Computed values

## tetragonal Y<sub>2</sub>Ru (#139)
r²SCAN+rVV10 results
ΔE<sub>f</sub>: -0.3 eV/atom

## Te0.747S0.253 (P3121), random alloy
r²SCAN+rVV10 results
ΔE<sub>f</sub>: 0.0 eV/atom